First-principles data

| formula | space group | functional | result |
|---|---|---|---|
| orthorhombic ZrCoP | Pnma | r2SCAN | root-mean-square Fermi velocity 2.21 10⁵ m/s |
| AuSe6Cl2 | P-1 | r2SCAN | root-mean-square Fermi velocity 3.97 10⁵ m/s; ratio of the highest to the middle plasma frequency in r2SCAN 4.1 |
| cubic TlWO<sub>3</sub> | Pm-3m | r2SCAN | root-mean-square Fermi velocity 7.72 10⁵ m/s |
| cubic LiIrBe<sub>2</sub> | Fm-3m | r2SCAN | root-mean-square Fermi velocity 10.64 10⁵ m/s |
| hexagonal YNb<sub>6</sub>Sn<sub>6</sub> | P6/mmm | r2SCAN | root-mean-square Fermi velocity 4.65 10⁵ m/s; ratio of the middle to the lowest plasma frequency 1.2 |
| BiNi3S3 | C2 | r2SCAN | root-mean-square Fermi velocity 2.35 10⁵ m/s; ratio of the middle to the lowest plasma frequency 1.7 |
| antiperovskite La<sub>3</sub>InN | - | r2SCAN | root-mean-square Fermi velocity 4.75 10⁵ m/s |
| cubic NaIrO<sub>3</sub> | Pm-3m | r2SCAN | root-mean-square Fermi velocity 4.76 10⁵ m/s |
| 1T-tantalum disulphide | P-3m1 | r2SCAN | root-mean-square Fermi velocity 5.97 10⁵ m/s; mean plasma frequency within the layers in r2SCAN 5.75 eV |
| orthorhombic LaIr<sub>2</sub>B<sub>2</sub> | Fddd | r2SCAN | root-mean-square Fermi velocity 4.37 10⁵ m/s |
| orthorhombic TiMnAs | Pnma | r2SCAN | root-mean-square Fermi velocity 2.73 10⁵ m/s; excess of the majority spin's squared plasma frequency over the minority's -1.3 eV² |
| tetragonal ditantalum boride | I4/mcm | r2SCAN | root-mean-square Fermi velocity 5.02 10⁵ m/s |